Calculated properties

GaAlInB5N8 (Pm) / HSE06@PBE / theoretical direct band gap 3.979 eV